* Ba6H6O6W [R-3, no. 148]: DFT-HSE06 calculated minimum vertical gap between the valence and conduction bands 3.70 eV
* NiCo4Te10 [C2/m]: DFT-r2SCAN E_hull (compound itself excluded from the hull) 36 meV atom⁻¹, density of states at the Fermi level 0.46 per eV per atom
* Co2Fe3Ge3 [P63/mcm, no. 193], interstitial H atom: DFT-r2SCAN change in total magnetization of the cell upon insertion of one H atom -0.57 Bohr magnetons, loss of net moment upon insertion of a single hydrogen atom 0.57 Bohr magnetons
* CsF4La [Pnma, no. 62]: DFT-r2SCAN elastic shear modulus 24 GPa, E 63 GPa
* Zr4BN3 [Pm-3m]: DFT-r2SCAN magnetic moment per atom 0.00 μ_B/atom
* ordered In0.5Al0.5BO3 [R-3, no. 148], neutral O vacancy, μ_O at the O-rich limit: DFT-HSE06 E_f 6.04 eV
* RbDyTe2 [R-3m]: DFT-HSE06 (remark: 4f levels left out) calculated band-gap energy 2.02 eV
* Ca3O12PbSn4 [Pm, no. 6]: DFT-r2SCAN volume per atom 12.7 Å3/atom
* ordered RhIn0.5Ga0.5 [P4/mmm, no. 123]: DFT-r2SCAN formation energy from the elements -0.62 eV per atom
* Au4Li3MnSn4 [P-43m, no. 215], (111) surface, slab: large: RPBE RPBE-calculated hydrogen adsorption energy ΔE_H* 0.11 eV, ΔE_ads(CO) at the RPBE level -0.42 eV, RPBE adsorption energy difference ΔE_H − ΔE_CO 0.53 eV
* ZnTe (zinc telluride) [Pnnm, no. 58]: r2SCAN+rVV10 formation energy from the elements -0.47 eV per atom [experiment: ZnTe (F-43m): formation enthalpy = -0.65 eV/atom (298 K)]
* CsLaSi2Te2O12 [P-3]: r2SCAN+rVV10 elastic shear modulus 43 GPa, E 111 GPa
* orthorhombic dicalcium silicide [Pnma, no. 62]: DFT-HSE06 calculated band-gap energy 0.71 eV [experiment: band gap = 0.9 eV (298 K, from conductivity slope or optical absorption edge, not stated which)]
* GdS24Sc22Te12Ti [Pm, no. 6]: r2SCAN+rVV10 formation energy from the elements -1.90 eV per atom
* Ba5O14V5 [P-3m1, no. 164]: r2SCAN+U formation energy from the elements -2.90 eV per atom
* Ru2SnTm2 [C2/c, no. 15]: DFT-r2SCAN formation energy from the elements -0.57 eV per atom
* ordered MgBe3Te1.5Se2.5 [P1, no. 1]: r2SCAN+rVV10 volume per atom 21.1 Å3/atom
* VCoPo [F-43m]: DFT-r2SCAN magnetic moment per atom 0.67 μ_B/atom
* K4MgI6 [R-3c]: r2SCAN+rVV10 D_calc 3.58 g/cm3, E_hull (compound itself excluded from the hull) 12 meV atom⁻¹, cohesive energy of the solid 2.85 eV per atom
* V2RuPd [P4/nmm], (001) surface: DFT-r2SCAN surface energy σ 1.30 J m-2
* SiTe4O4F20 [I-4]: r2SCAN+rVV10 D_calc 3.59 g/cm3, E_hull (compound itself excluded from the hull) 29 meV atom⁻¹, cohesive energy of the solid 3.69 eV per atom
* AsBr3ClS4Sb3 [P1, no. 1], (201) surface: r2SCAN+rVV10 surface energy σ 0.21 J m-2
* ordered ZnSn0.5Si0.5P2 [I-4, no. 82]: DFT-r2SCAN r2SCAN high-frequency relative permittivity 9.99
* GeTe2 (germanium ditelluride) [P3m1, no. 156]: r2SCAN+D4 magnetic moment per atom 0.00 μ_B/atom